Compound & Case & Functional & Remark & ¹H isotropic hyperfine parameter a [MHz] & ¹H A-tensor principal value (smallest by absolute value) [MHz] & Intermediate-magnitude principal value of the ¹H hyperfine tensor [MHz] & A_max(¹H) (hyperfine principal value of largest magnitude) [MHz] \\
\hline
amorphous InGaZnO4 of low density (4.75 g/cm³) & H atom (neighbours In at 1.86 Å (which has 4 O), In at 2.02 Å (5 O); nearest O at 2.77 and 2.82 Å) at an O vacancy holding one H (charge 0; as H on metal; the missing O was bonded to 2 In and 1 Ga; nearest metals Ga at 1.8 Å, In at 2.2 Å, In at 2.4 Å, Ga at 3.3 Å and Zn at 3.3 Å) & LAK on r²SCAN geometries & not checked against measurements; a learned potential made the glass; it may ionize in a larger cell; this form is never the stable one in HSE06 & 53.1 & 50.3 & 50.5 & 58.7 \\